Computed values

Within HSE06, Sc2Hf2N3 (C2/m) (remark: doubtful: it includes the strain energy of another functional's geometry) is found to have an E_f of -1.7 eV atom⁻¹.